Computed values

When a neutral Cd antisite on the Mg site (site 1 of 3) in Mg3Cd3S4Te2 in #6 (48-atom cell) is calculated with DD-PBE0, the computed largest energy gap near the Fermi level is 2.129 eV and the computed energy gap between occupied and unoccupied states is 2.129 eV.
When a (110)-oriented surface of Y2ZnAl in #225 (5.0 Å film) is calculated with HISS (remark: doubtful: it includes the strain energy of another functional's geometry), the E_surf is 1.24 J/m².